Calculated properties

missing O atom with 2 H atoms added, near the boundary of amorphous Al₂O₃ on amorphous InGaZnO₄ (z = 1.6 Å into amorphous InGaZnO₄, with z = 0 at interface 2) was studied in HSE06 hybrid DFT (remark: one site in one model; the passivant doesn't stay bonded at the defect), where its total spin magnetic moment (q = +1) equals 1 μB and its largest atomic Hirshfeld spin population, on Zn, charge state +1 equals 0.32 μB.
interstitial hydrogen near the interfaces of SiO₂ on the polar basal faces of 4H-SiC (1.1 Å into the amorphous SiO2 from interface 2, the C face, (000-1), of 4H-SiC against SiO2, bonded to 1 O at charge +1, bonded to 1 O at charge -1) was studied in HSE06 hybrid DFT (remark: one site in one model; its depth differs with its charge), where its total spin magnetic moment (q = +1) equals 0.00 μB, its shortest interatomic distance from the H atom to a bonded neighbour, O, charge state +1 equals 0.958 angstrom and its partial charge of the hydrogen atom from intrinsic atomic orbitals, charge state +1 equals 0.39 e.
Within HSE06 hybrid DFT, an O vacancy with added NH near the a-Al₂O₃/a-InGa₃Zn₂O₈ interface (z = 0.7 Å into amorphous Al₂O₃, with z = 0 at interface 1) (remark: one site in one model) is found to have a total spin magnetic moment (q = +2) of 0.00 μB.
one O2 molecule on free-standing graphene with a six-atom hole (one ring) whose 6 rim atoms are replaced by O (in its physisorption well on the way out) was studied in RPBE-D3(0) on r2SCAN+rVV10 geometries, where its magnetic moment from the integrated net spin density equals 2 μB.
an N dangling bond (backed by two Si) near the interface of Si3N4 on the polar faces of Al0.25Ga0.75N (3.4 Å into the amorphous Si3N4 from interface 2, the N face, (000-1), of Al0.25Ga0.75N against Si3N4) was studied in HSE06 hybrid DFT (remark: one site in one model; the defect moves or rebonds away from this site), where its total spin magnetic moment (q = +1) equals 0.00 μB, its nearest-neighbour distance of the N atom (N–N), q = +1 equals 1.527 angstrom and its partial charge of the nitrogen atom from intrinsic atomic orbitals, charge state +1 equals -0.70 e.
Within HSE06 hybrid DFT, a Si dangling bond (backed by three Si, a centre of the Pb family) with P in place of the Si near the interface of structural model 3 of the Si(001)/SiO₂ interface (0.9 Å on the silicon side of interface no. 1) (remark: one site in one model) is found to have a total spin magnetic moment (q = 0) of 0.00 μB, a shortest interatomic distance from the P atom to a bonded neighbour, Si, charge state 0 of 2.241 angstrom and a partial charge of the phosphorus atom from intrinsic atomic orbitals, charge state 0 of -0.28 e.
Within HSE06 hybrid DFT, O adatom on freestanding monolayer 1T-HfS₂ (remark: the same atoms are lower as another defect; such sites, shapes and spins missed their lab check) is found to have a total magnetic moment (spin only) in charge state +2 of 0.0 μB, a minimum O–S distance for defect charge +2 of 1.57 angstrom, a Q_B(O) at q = +2 of -1.31 e, a total magnetic moment (spin only) in charge state +1 of 1 μB, a minimum O–S distance for defect charge +1 of 1.57 angstrom and a vertical height of O above the outermost atomic layer of the monolayer, charge state +1 of 0.35 angstrom.
Within HSE06 hybrid DFT, an adatom of Ni on free-standing monolayer 2H-MoTe2 (remark: the same atoms are lower as another defect; such sites, shapes and spins missed their lab check) is found to have a total magnetic moment (spin only) in charge state +1 of 1 μB, a minimum Ni–Te distance for defect charge +1 of 2.48 angstrom, a vertical height of Ni above the outermost atomic layer of the monolayer, charge state +1 of 1.24 angstrom, a Q_B(Ni) at q = +1 of 0.31 e, a total magnetic moment (spin only) in charge state 0 of 0.0 μB and a minimum Ni–Te distance for defect charge 0 of 2.36 angstrom.
an O vacancy in the near-interface region of crystalline monoclinic HfO₂(001) on amorphous SiO₂ (0.2 Å into the monoclinic HfO2 from interface 1, at a site bonded to 2 Hf + 1 Si) was studied in HSE06 hybrid DFT (remark: one site in one model), where its total spin magnetic moment (q = +1) equals 1 μB, its shortest Si–Hf separation across the vacancy, charge state +1 equals 3.46 angstrom and its largest atomic Hirshfeld spin population, on Si, charge state +1 equals 0.56 μB.
Within HSE06 hybrid DFT, O-vacancy defect near the interface of an amorphous SiO₂ film on amorphous InGaZnO₄ (z = 4.2 Å into a-InGaZnO₄ (z = 0 at interface 1), bonding neighbors: 1 Ga, 2 In) (remark: one site in one model) is found to have a total spin magnetic moment (q = +1) of 1 μB, a shortest Ga–In separation across the vacancy, charge state +1 of 3.90 angstrom and a largest atomic Hirshfeld spin population, on In, charge state +1 of 0.50 μB.
a Si dangling bond (backed by three N) with added S near the interface of SiO2 on Si3N4 (z = 2.0 Å into amorphous Si₃N₄, with z = 0 at interface 1) was studied in HSE06 hybrid DFT (remark: one site in one model; the passivant also bonds to other atoms), where its total spin magnetic moment (q = +1) equals 0.00 μB, its shortest interatomic distance from the S atom to a bonded neighbour, N, charge state +1 equals 1.821 angstrom and its partial charge of the sulfur atom from intrinsic atomic orbitals, charge state +1 equals 0.00 e.
Within HSE06 hybrid DFT, an O vacancy near the interface of SiO2 on the polar faces of GaN (3.6 Å into the amorphous SiO2 from interface 1, the Ga face, (0001), of GaN against SiO2, at a site bonded to 2 Si) (remark: one site in one model) is found to have a total spin magnetic moment (q = +1) of 1 μB, a shortest Si-Si distance across the vacancy in charge state +1 of 4.97 angstrom and a largest atomic Hirshfeld spin population, on Si, charge state +1 of 0.64 μB.
Within HSE06 hybrid DFT, a nearest-neighbor N_Se–N_Se pair on opposite sides of a free-standing 2H-WSe₂ monolayer (remark: such sites, shapes and spins missed their lab check) is found to have a total magnetic moment (spin only) in charge state 0 of 0.0 μB, a total magnetic moment (spin only) in charge state -1 of 1 μB and a total magnetic moment (spin only) in charge state -2 of 0.0 μB.
Within HSE06 hybrid DFT, interstitial O near the interface of amorphous HfO2 on amorphous In3GaZn2O8 (2.8 Å into the amorphous HfO2 from interface 1, bonded to 3 Hf + 1 O at charge +2, bonded to 3 Hf at charge -2) (remark: one site in one model; the defect moves or rebonds away from this site; a charge may be bound only by the small cell) is found to have a total spin magnetic moment (q = +1) of 1 μB, a shortest interatomic distance from the O atom to a bonded neighbour, Hf, charge state +1 of 2.145 angstrom, a partial charge of the oxygen atom from intrinsic atomic orbitals, charge state +1 of -0.65 e and a largest atomic Hirshfeld spin population, on O, charge state +1 of 0.45 μB.
a single Si vacancy in the near-interface region of Si₄O₅N₂ on (001)-oriented Si (3.3 Å deep on the Si side of interface 2, 4 Si bonds at the site) was studied in HSE06 hybrid DFT (remark: one site in one model), where its total spin magnetic moment (q = -2) equals 0.00 μB and its shortest Si-Si distance across the vacancy in charge state -2 equals 2.54 angstrom.
Within HSE06 hybrid DFT, Sn_Se defect in a free-standing 2H-MoSe₂ monolayer (remark: such sites, shapes and spins missed their lab check) is found to have a total magnetic moment (spin only) in charge state -1 of 1 μB, a minimum Sn–Mo distance for defect charge -1 of 2.89 angstrom, a Q_B(Sn) at q = -1 of 0.33 e, a total magnetic moment (spin only) in charge state -2 of 0.0 μB, a minimum Sn–Mo distance for defect charge -2 of 2.85 angstrom and a Q_B(Sn) at q = -2 of 0.21 e.
a near-interface Si vacancy in a pseudomorphic Si₀.₇₅Ge₀.₂₅/Si(001) heterostructure (3.4 Å deep on the Si side of interface 1, 4 Si bonds at the site) was studied in HSE06 hybrid DFT (remark: one site in one model), where its total spin magnetic moment (q = -2) equals 0.00 μB and its shortest Si-Si distance across the vacancy in charge state -2 equals 2.63 angstrom.
the Sn-vacancy defect in suspended monolayer SnSe with the puckered, black-phosphorus-like structure was studied in HSE06 hybrid DFT (remark: a carrier spreads over the cell; such sites, shapes and spins missed their lab check), where its total magnetic moment (spin only) in charge state -1 equals 1 μB.
P on S's site in free-standing monolayer GaS was studied in HSE06 hybrid DFT (remark: such sites, shapes and spins missed their lab check), where its total magnetic moment (spin only) in charge state -1 equals 0.0 μB, its minimum P–Ga distance for defect charge -1 equals 2.32 angstrom and its Q_B(P) at q = -1 equals -0.82 e.
Within HSE06 hybrid DFT, an O vacancy with added N near the interface of amorphous Al2O3 on bixbyite In2O3(001) (2.4 Å into the bixbyite In2O3 from interface 1) (remark: one site in one model) is found to have a total spin magnetic moment (q = +1) of 0.00 μB, a shortest interatomic distance from the N atom to a bonded neighbour, O, charge state +1 of 1.536 angstrom and a partial charge of the nitrogen atom from intrinsic atomic orbitals, charge state +1 of -0.57 e.
Bi-site O in free-standing BiOCl single layer was studied in HSE06 hybrid DFT (remark: such sites, shapes and spins missed their lab check), where its total magnetic moment (spin only) in charge state +2 equals 1 μB, its total magnetic moment (spin only) in charge state +1 equals 0.0 μB, its total magnetic moment (spin only) in charge state 0 equals 1 μB, its total magnetic moment (spin only) in charge state -1 equals 2 μB and its total magnetic moment (spin only) in charge state -2 equals 1 μB.
Within HSE06 hybrid DFT, an O vacancy with 2 N in place of 2 O beside it near the interface of amorphous HfO2 on amorphous In2O3 (0.0 Å into the amorphous HfO2 from interface 1) (remark: one site in one model; the defect moves or rebonds away from this site) is found to have a total spin magnetic moment (q = 0) of 0.00 μB.
Within HSE06 hybrid DFT, a silicon dangling bond back-bonded to three silicon atoms near the interface of Al₂O₃ with Si(001) (at a depth of 0.6 Å in Si, measured from interface 2 between its lower (001) face and Al₂O₃) (remark: one site in one model) is found to have a total spin magnetic moment (q = +1) of 0.00 μB, a nearest-neighbour distance of the Si atom (Si–Si), q = +1 of 2.282 angstrom and a partial charge of the silicon atom from intrinsic atomic orbitals, charge state +1 of 0.21 e.
V_O + H near the interface of a-HfO₂ on a-InGaZn₄O₇ (z = 6.7 Å into amorphous InGaZn₄O₇, with z = 0 at interface 1) was studied in HSE06 hybrid DFT (remark: one site in one model; the passivant doesn't stay bonded at the defect; its depth differs with its charge), where its total spin magnetic moment (q = +3) equals 0.00 μB, its shortest interatomic distance from the H atom to a bonded neighbour, O, charge state +3 equals 0.972 angstrom and its partial charge of the hydrogen atom from intrinsic atomic orbitals, charge state +3 equals 0.38 e.